amorphous InGaZnO4 cooled from the melt at 270 K/ps, O atom (bonded to 1 In and 2 Ga at 1.83 to 2.17 Å), quenched structure 7, no defects by HSE06 on r2SCAN geometries (remark: such values missed their lab check; a learned potential made the glass) → quadrupole coupling C_Q of ¹⁷O 5.28 MHz